DFT results

Fr2PIBr4 (space group #107) | DFT-HSE06 | ΔH_f: -1.1 eV atom⁻¹